formula	space group	method	average high-frequency dielectric constant	long-wavelength index of refraction (isotropic average)
Mg₃HfTi₂N₆	#12	r2SCAN	9.106	3.018